DFT results

compound & system & functional & remark & ¹¹⁵In isotropic hyperfine coupling constant [MHz] & principal value of A(¹¹⁵In) with the smallest magnitude [MHz] & A_mid(¹¹⁵In) (hyperfine principal value of intermediate magnitude) [MHz] & ¹¹⁵In hyperfine interaction along the principal axis of strongest coupling [MHz] \\
\hline
a-InGaZnO (In:Ga:Zn = 4:1:1) & In atom (neighbours O at 2.07, 2.08, 2.10, 2.18, 2.29 and 2.54 Å; nearest metal Zn at 3.06 Å; 4.94 Å from the defect) at an O vacancy (charge +1; the missing O was bonded to 1 In, 1 Ga and 2 Zn; nearest metals Ga at 1.8 Å, In at 2.3 Å, Zn at 2.3 Å, Zn at 2.5 Å and Zn at 3.4 Å) & LAK on r2SCAN geometries & not checked against measurements; a learned potential made the glass; it may ionize in a larger cell; the isotropic part lacks core polarization; this form is never the stable one in HSE06 & 139 & 134 & 135 & 149 \\
In-Zn-O in the amorphous phase (In:Zn at. ratio 1:1) & In atom (neighbours O at 2.14, 2.22, 2.23, 2.24, 2.26 and 2.29 Å; nearest metal Zn at 2.91 Å; 4.82 Å from the defect) at an O vacancy (charge +1; the missing O was bonded to 1 In and 2 Zn; nearest metals Zn at 1.7 Å, Zn at 1.9 Å, In at 2.4 Å, In at 3.4 Å and Zn at 3.6 Å) & HSE06 on r2SCAN geometries & not checked against measurements; a learned potential made the glass; it may ionize in a larger cell; this method's Ga and In couplings were 30 to 70% too small in two measured radicals; the isotropic part lacks core polarization; this form is never the stable one in HSE06 & 101 & 100 & 100 & 103 \\
amorphous InGaZnO4 & In atom (neighbours O at 2.06, 2.10, 2.13, 2.18 and 2.21 Å; nearest metal Zn at 3.09 Å; 2.35 Å from the defect) at an O vacancy (charge +1; the missing O was bonded to 2 In, 1 Ga and 1 Zn; nearest metals Zn at 2.2 Å, In at 2.3 Å, In at 2.3 Å, Ga at 2.5 Å and Zn at 3.3 Å) & LAK on r2SCAN geometries & not checked against measurements; a learned potential made the glass; the structure isn't a minimum in HSE06; it may ionize in a larger cell; the isotropic part lacks core polarization; this form is never the stable one in HSE06 & 97.0 & 95.0 & 96.0 & 99.0 \\
In-Ga-O in the amorphous phase (In:Ga at. ratio 1:2) & In atom (neighbours O at 2.12, 2.14, 2.15 and 2.31 Å; nearest metal Ga at 3.00 Å; 2.0 Å from the defect) with the most spin in its sphere at an O vacancy (charge +1; the missing O was bonded to 1 In and 3 Ga; nearest metals In at 2.0 Å, Ga at 2.1 Å, Ga at 2.2 Å, Ga at 2.4 Å and Ga at 3.1 Å) & HSE06 on r2SCAN geometries & not checked against measurements; a learned potential made the glass; this method's Ga and In couplings were 30 to 70% too small in two measured radicals; the isotropic part lacks core polarization; this form is never the stable one in HSE06 & 5093 & 5022 & 5027 & 5230 \\
a-InGaZnO (In:Ga:Zn = 2:1:3) & In atom (neighbours O at 2.04, 2.09, 2.10, 2.14 and 2.56 Å; nearest metal In at 3.30 Å; 5.32 Å from the defect) at an O vacancy (charge +1; the missing O was bonded to 2 In and 2 Zn; nearest metals In at 1.9 Å, Zn at 2.1 Å, In at 2.4 Å, Zn at 2.5 Å and Zn at 3.5 Å) & r2SCAN meta-GGA & not checked against measurements; a learned potential made the glass; this method's Ga and In couplings were 30 to 70% too small in two measured radicals; the isotropic part lacks core polarization; this form is never the stable one in HSE06 & 42.6 & 38.7 & 39.4 & 49.7 \\
In-Zn-O in the amorphous phase (In:Zn at. ratio 1:3) & In atom (neighbours O at 2.07, 2.10, 2.13, 2.19 and 2.27 Å; nearest metal Zn at 2.98 Å; 4.03 Å from the defect) at an O vacancy (charge +1; the missing O was bonded to 2 In and 2 Zn; nearest metals Zn at 1.8 Å, In at 2.1 Å, Zn at 2.2 Å, In at 2.9 Å and Zn at 3.0 Å) & HSE06 on r2SCAN geometries & not checked against measurements; a learned potential made the glass; it may ionize in a larger cell; this method's Ga and In couplings were 30 to 70% too small in two measured radicals; the isotropic part lacks core polarization; this form is never the stable one in HSE06 & 57.7 & 56.0 & 56.4 & 60.7 \\
In-Ga-O in the amorphous phase (In:Ga at. ratio 2:1) & In atom (neighbours O at 2.08, 2.12, 2.17, 2.21 and 2.42 Å; nearest metal In at 3.18 Å; 2.01 Å from the defect) at an O vacancy (charge +1; the missing O was bonded to 2 In and 1 Ga; nearest metals Ga at 1.9 Å, In at 2.0 Å, In at 2.7 Å, In at 3.3 Å and In at 3.5 Å) & r2SCAN meta-GGA & not checked against measurements; a learned potential made the glass; it may ionize in a larger cell; this method's Ga and In couplings were 30 to 70% too small in two measured radicals; the isotropic part lacks core polarization; this form is never the stable one in HSE06 & 992 & 951 & 954 & 1070 \\
a-InGaZnO (In:Ga:Zn = 2:1:1) & In atom (neighbours O at 2.03, 2.11, 2.13 and 2.38 Å; nearest metal In at 3.14 Å; 1.42 Å from the defect) with the most spin in its sphere at an O vacancy (charge +1; the missing O was bonded to 3 In and 1 Zn; nearest metals In at 1.4 Å, In at 2.5 Å, In at 2.6 Å, Zn at 2.6 Å and Zn at 3.6 Å) & HSE06 on r2SCAN geometries & not checked against measurements; a learned potential made the glass; it may ionize in a larger cell; this method's Ga and In couplings were 30 to 70% too small in two measured radicals; the isotropic part lacks core polarization; this form is never the stable one in HSE06 & 4246 & 4189 & 4193 & 4356 \\
amorphous In-Ga-Zn oxide (In:Ga:Zn = 1:3:6) & In atom (neighbours O at 2.06, 2.08, 2.14, 2.23, 2.30 and 2.32 Å; nearest metal Zn at 3.01 Å; 4.32 Å from the defect) at an O vacancy holding two H (charge +1; as two H on metals; the missing O was bonded to 4 Zn; nearest metals Zn at 1.8 Å, Zn at 2.1 Å, Zn at 2.5 Å, Zn at 2.8 Å and Ga at 3.4 Å) & r2SCAN meta-GGA & a learned potential made the glass; the structure isn't a minimum in HSE06; this method's Ga and In couplings were 30 to 70% too small in two measured radicals; the isotropic part lacks core polarization; this form is never the stable one in HSE06 & -88.0 & -84.0 & -89.0 & -90.0 \\
amorphous In-Zn oxide (In:Zn = 1:2) & In atom (neighbours O at 2.06, 2.08, 2.15, 2.18 and 2.40 Å; nearest metal Zn at 3.03 Å; 3.04 Å from the defect) at interstitial H (charge 0; as H on metal; nearest metals Zn at 2.2 Å, In at 2.5 Å, In at 2.6 Å, In at 2.9 Å and Zn at 3.0 Å) & r2SCAN meta-GGA & a learned potential made the glass; the structure isn't a minimum in HSE06; this method's Ga and In couplings were 30 to 70% too small in two measured radicals; the isotropic part lacks core polarization; this form is never the stable one in HSE06 & -41.5 & -40.4 & -41.1 & -43.0 \\
In-Ga-O in the amorphous phase (In:Ga at. ratio 1:1) & In atom (neighbours O at 2.13, 2.19, 2.20 and 2.37 Å; nearest metal Ga at 3.13 Å; 2.01 Å from the defect) with the most spin in its sphere at an O vacancy (charge +1; the missing O was bonded to 2 In and 1 Ga; nearest metals In at 2.0 Å, Ga at 3.1 Å, In at 3.1 Å, Ga at 3.2 Å and Ga at 3.2 Å) & r2SCAN meta-GGA & not checked against measurements; a learned potential made the glass; this method's Ga and In couplings were 30 to 70% too small in two measured radicals; the isotropic part lacks core polarization; this form is never the stable one in HSE06 & 7640 & 7544 & 7551 & 7826 \\
a-InGaZnO (In:Ga:Zn = 3:2:1) & In atom (neighbours O at 2.04, 2.08, 2.11 and 2.13 Å; nearest metal Ga at 3.24 Å; 5.83 Å from the defect) at an O vacancy (charge +1; the missing O was bonded to 1 In, 1 Ga and 1 Zn; nearest metals In at 2.2 Å, Ga at 2.5 Å, Zn at 2.6 Å, Zn at 2.7 Å and In at 3.4 Å) & r2SCAN meta-GGA & not checked against measurements; a learned potential made the glass; it may ionize in a larger cell; this method's Ga and In couplings were 30 to 70% too small in two measured radicals; the isotropic part lacks core polarization; this form is never the stable one in HSE06 & 221 & 220 & 221 & 223 \\